In the lab, MnSi (P213) shows a formation enthalpy of -60.7 kJ/mol, or -0.315 eV/atom (298 K).
Task: estimate the r²SCAN result for MnSi in Pnma, no. 62.
Answer: formation energy -0.2 eV per atom